DFT results

Crystal, Space group, System, Method, Result
NaLuMg6S8, Immm, -, DFT-HSE06, mass density 3.39 g/cc; energy above the convex hull of competing phases 40 meV per atom
defect chalcopyrite CdGa2Te4, I-4, (1 0 0) surface plane, r²SCAN+rVV10, surface formation energy 0.52 J m⁻²